Calculated properties

Task: estimate the PET-OMat-S (machine-learned potential) result for hexagonal WO3 (space group P6/mmm).
Answer: relative energy E_rel (reference: P4/nmm structure) 3.25 meV atom⁻¹

Task: estimate the LDA result for hexagonal iron(II) selenide (space group P6_3/mmc) (remark: doubtful: it includes the strain energy of another functional's geometry).
Answer: relative energy E_rel (reference: P4/nmm structure) 96.35 meV atom⁻¹

Q: What does rVV10 give for cubic lanthanum ditelluride (space group Pa-3) (remark: doubtful: it includes the strain energy of another functional's geometry)?
A: The relative energy E_rel (reference: P4/nmm structure) is 324.1 meV atom⁻¹.

Q: What does optB88-vdW give for tetragonal tungsten trisulfide (space group P-42_1m)?
A: The relative energy E_rel (reference: P4/nmm structure) is -150.6 meV atom⁻¹.

Q: What does r²SCAN give for γ-silver iodide (started as zinc blende) (remark: doubtful: it includes the strain energy of another functional's geometry)?
A: The relative energy E_rel (reference: P4/nmm structure) is -14.34 meV atom⁻¹.

Task: estimate the GGA-PBEsol result for BiOF (space group Pbcm).
Answer: relative energy E_rel (reference: P4/nmm structure) -3.06 meV atom⁻¹

Q: What does PET-OMat-S (machine-learned potential) give for cubic FeNi (space group Pm-3m)?
A: The relative energy E_rel (reference: P4/nmm structure) is 104.6 meV atom⁻¹.

Q: What does GGA-PBEsol give for InBi (space group F-43m) (remark: doubtful: it includes the strain energy of another functional's geometry)?
A: The relative energy E_rel (reference: P4/nmm structure) is 68.84 meV atom⁻¹.

Task: estimate the GGA-PBE result for rhombohedral CdTi (space group R-3m) (remark: doubtful: it includes the strain energy of another functional's geometry).
Answer: relative energy E_rel (reference: P4/nmm structure) 167.2 meV atom⁻¹

Task: estimate the PET-MAD-S 1.6 (machine-learned potential) result for ZrAg (space group R-3m).
Answer: relative energy E_rel (reference: P4/nmm structure) 284.7 meV atom⁻¹

Q: What does LDA give for rhombohedral YOF (space group R-3m) (started as C2/m) (remark: doubtful: it includes the strain energy of another functional's geometry)?
A: The relative energy E_rel (reference: P4/nmm structure) is -22.41 meV atom⁻¹.

Task: estimate the rev-vdW-DF2 result for tetragonal ordered PbS0.5Se0.5 (space group P4/nmm) (started as Pmn21).
Answer: relative energy E_rel (reference: P4/nmm structure) -1.12 meV atom⁻¹